Computed values

MnPd₃Pt₂ (C2, no. 5) by BLYP (remark: not the ground state) -> electronic density of states near the Fermi level (within about 0.4 eV) 1.083 states/eV per atom, spin polarization ratio near the Fermi energy 20.29 %, largest on-site spin moment 3.855 μB
NbWIr₃Co₃ (Amm2, no. 38), cobalt-site nickel (Ni_Co) (site 2 of 2), 1 in 12 by r²SCAN -> electronic density of states near the Fermi level (within about 0.4 eV) 0.505 states/eV per atom, spin polarization ratio near the Fermi energy -14.55 %, total spin magnetic moment of the cell 10.94 μB, largest on-site spin moment 1.397 μB
Sc₅Si₂Te (Fmmm, no. 69), neutral silicon on the tellurium site (Si_Te), 32-atom cell by r²SCAN -> electronic density of states near the Fermi level (within about 0.4 eV) 1.133 states/eV per atom
Ta₄V₂C₃ (P3m1, no. 156), tantalum-site hafnium (Hf_Ta) (site 3 of 4), 1 in 16 by HSE06 -> electronic density of states near the Fermi level (within about 0.4 eV) 0.258 states/eV per atom
HfPdSn (P6₃mc, no. 186), neutral hydrogen interstitial defect (Hᵢ), 36-atom cell by r2SCAN+SOC -> electronic density of states near the Fermi level (within about 0.4 eV) 0.225 states/eV per atom
Nb₃Se₄ (P6₃/m, no. 176), niobium-site rhodium (Rh_Nb), 8.33% Rh by BEEF-vdW -> electronic density of states near the Fermi level (within about 0.4 eV) 0.458 states/eV per atom
Y₈Hf₈Zn₁₅Cd (I4mm, no. 107) by r2SCAN+SOC -> electronic density of states near the Fermi level (within about 0.4 eV) 0.625 states/eV per atom
La4BiAsSe2 (P2/m), Pb substituting for Bi, 25% Pb by vdW-DF3-opt1 -> electronic density of states near the Fermi level (within about 0.4 eV) 0.429 states/eV per atom
Ni₂InSnBi₂ (P4₂/mcm, no. 132) by PBEsol -> electronic density of states near the Fermi level (within about 0.4 eV) 0.502 states/eV per atom, largest normal-mode wavenumber at the simulation cell's Brillouin-zone center 155.3 cm⁻¹, energy relative to the composition-weighted average of Ni₂InSn₃ and Ni₂InBi₃ in their P42/mcm forms 20.20 meV atom⁻¹
Pd₉Sn₂Bi (P4/mmm, no. 123), tin-site lead (Pb_Sn), 1 in 4 by AM05 -> electronic density of states near the Fermi level (within about 0.4 eV) 0.361 states/eV per atom
ZrN (P-62m) by v2-sregTM -> electronic density of states near the Fermi level (within about 0.4 eV) 0.581 states/eV per atom
PtGaSi (F-43m, no. 216) by r²SCAN (remark: doubtful) -> electronic density of states near the Fermi level (within about 0.4 eV) 0.372 states/eV per atom
AlB2 (P-3m1), Re substituting for Al, 1 in 18 by r²SCAN -> electronic density of states near the Fermi level (within about 0.4 eV) 0.129 states/eV per atom
PtAgF6 (R-3), O substituting for F, 1 in 24 by r²SCAN -> electronic density of states near the Fermi level (within about 0.4 eV) 0.626 states/eV per atom
HfTaC₂ (R-3m, no. 166), neutral tantalum vacancy defect (Vac_Ta), 28-atom cell by rSCAN -> electronic density of states near the Fermi level (within about 0.4 eV) 0.203 states/eV per atom
In₃Sn₅ (Pmmm, no. 47) by LDA -> electronic density of states near the Fermi level (within about 0.4 eV) 0.499 states/eV per atom
Ge7C (Pmm2) by TASK -> electronic density of states near the Fermi level (within about 0.4 eV) 0.044 states/eV per atom
Sr₃Ni₄Cu₄ (I-42m, no. 121) by PBEsol (remark: doubtful: the average over energy may be far from the value at the Fermi level itself, and can even change the other way) -> electronic density of states near the Fermi level (within about 0.4 eV) 0.783 states/eV per atom
Sc₃Te₄ (Pbam, no. 55), tellurium-site bromine (Br_Te) (4-fold site), 1 in 16 by PBEsol -> electronic density of states near the Fermi level (within about 0.4 eV) 0.460 states/eV per atom
Ni₄Cu₃Al (Pmm2, no. 25), neutral nickel on the copper site (Ni_Cu) (site 2 of 3), 32-atom cell by r2SCAN+rVV10 -> electronic density of states near the Fermi level (within about 0.4 eV) 0.809 states/eV per atom
TiAl2 (Cmmm) by LDA -> electronic density of states near the Fermi level (within about 0.4 eV) 0.490 states/eV per atom
CoPtNi₆ (P4/mmm, no. 123), neutral platinum on the cobalt site (Pt_Co), 32-atom cell by SOGGA -> electronic density of states near the Fermi level (within about 0.4 eV) 1.427 states/eV per atom, spin polarization ratio near the Fermi energy -55.88 %, total spin magnetic moment of the cell 22.14 μB, largest on-site spin moment 1.818 μB
Hf2GaBi3 (P-4m2), neutral Bi vacancy (5-fold site), 24-atom cell by r²SCAN -> electronic density of states near the Fermi level (within about 0.4 eV) 0.451 states/eV per atom
MnPt₁₂In₃ (P4/mmm, no. 123), indium-site aluminum (Al_In) (site 1 of 2), 1 in 6 by r2SCAN-L -> electronic density of states near the Fermi level (within about 0.4 eV) 0.683 states/eV per atom, spin polarization ratio near the Fermi energy 10.74 %, total spin magnetic moment of the cell 8.151 μB, largest on-site spin moment 3.813 μB
AuSn2Sb (R3m), neutral Sn vacancy (site 1 of 2), 28-atom cell by HSE06 -> electronic density of states near the Fermi level (within about 0.4 eV) 0.418 states/eV per atom
Co₂Al₂Ge (P-3m1, no. 164), neutral aluminum on the germanium site (Al_Ge), 30-atom cell by r²SCAN -> electronic density of states near the Fermi level (within about 0.4 eV) 0.616 states/eV per atom
RhCoCuAl₃ (C2, no. 5) by optB88-vdW -> electronic density of states near the Fermi level (within about 0.4 eV) 0.461 states/eV per atom
AuCu₅Sn₆ (P-31m, no. 162) by r²SCAN -> electronic density of states near the Fermi level (within about 0.4 eV) 0.318 states/eV per atom
CoAl₃ (P6₃/mmc, no. 194), neutral cobalt vacancy defect (Vac_Co), 32-atom cell by r²SCAN -> electronic density of states near the Fermi level (within about 0.4 eV) 0.241 states/eV per atom
Y₆Te₃Se₂ (C2/m, no. 12), selenium-site phosphorus (P_Se), 1 in 6 by HSE06 -> electronic density of states near the Fermi level (within about 0.4 eV) 0.463 states/eV per atom
Ti₃TaC₂N₂ (R-3m, no. 166), neutral tantalum vacancy defect (Vac_Ta), 32-atom cell by HSE06 -> electronic density of states near the Fermi level (within about 0.4 eV) 0.247 states/eV per atom
LaCoO3 (Pnma) by vdW-DF-cx (remark: doubtful: the average over energy may be far from the value at the Fermi level itself, and can even change the other way) -> electronic density of states near the Fermi level (within about 0.4 eV) 0.727 states/eV per atom